Calculations on C15 HfZn2 (Fd-3m) with revPBE yield a Hf spin magnetic moment m$_{s}$ of 0.48 Bohr magnetons.
With r2SCANh, we obtain for B2 HfCo (Pm$\bar{3}$m, #221) a Hf spin magnetic moment m$_{s}$ of 0.27 Bohr magnetons and a Co spin magnetic moment m$_{s}$ of 1.65 Bohr magnetons.
With PBE+D3, we obtain for C15 HfCo$_{2}$ a Hf spin magnetic moment m$_{s}$ of 0.09 Bohr magnetons and a Co spin magnetic moment m$_{s}$ of 0.58 Bohr magnetons.